First-principles data

When the ionizing electron–Mn(CO)4 collision in the gas phase that yields the Mn(CO)3 cation, a neutral CO fragment and 2 free electrons is calculated with B2GP-PLYP-D3(BJ)//ωB97X-D3(BJ) (remark: not checked against measurements; a ground state's spin is unsure; spin-contaminated), the thermodynamic energy threshold E_thr at 0 K is 8.64 eV. We ran HSE06 hybrid DFT on the complex formed by a Hf-on-Si substitution and an O interstitial (Hf(Si)–O(i)) in alpha-quartz silica (charge -1, spin 1/2, about C1 symmetry, nucleus: Si with 4 O at 1.59 to 1.63 Å, 2.96 Å from the atom with the most spin) (remark: the isotropic part lacks core polarization) and found that its weakest principal silicon-29 hyperfine coupling is 0.40 MHz, its ²⁹Si principal hyperfine coupling constant (intermediate in magnitude) is 1.64 MHz and its largest-magnitude principal value of the ²⁹Si hyperfine tensor is 1.69 MHz. We ran DFT-LDA on SrTiO3 (perovskite, 8 f.u. cell, 4 Ba in place of Sr) (one quasi-random cell, (001) film clamped to the lattice of LaNiO3, space group P42mc, pseudocubic axes a ≤ b, single domain at 0 K and fixed strain) (remark: the same calculation in r2SCAN+rVV10 missed its lab check; functionals give different forms of the perovskite cell; for one orientation of the dopants; the cell is polar, so this may be a frozen ferroelectric's response; omits the quantum motion that keeps real SrTiO3 non-polar) and found that its average static permittivity ⟨εs⟩ is 36.3, its static out-of-plane permittivity is 21.1, its static dielectric constant along a is 43.9, its zero-frequency dielectric constant for E ∥ b is 43.9 and its c-axis static κ is 21.1. When the gas-phase ion-pair formation e⁻ + ZnMe(OPh) → ZnMe⁺ + OPh⁻ + e⁻ is calculated with r2SCAN-D4//ωB97X-D3(BJ) (remark: not checked against measurements), the thermodynamic energy threshold E_thr at 0 K is 8.32 eV.